Computed values

crystal; symmetry; case; functional; remark; formation energy with Fermi level in mid gap [eV]; most stable charge with Fermi level in mid gap [e]
cubic MgZn3Se4; P-43m, no. 215; Zn-site As, chemically ordered alloy, elemental reservoirs (Δμi = 0 for all species); rev-vdW-DF2 with HSE06 band edges; not checked against measurements; 2.34; 1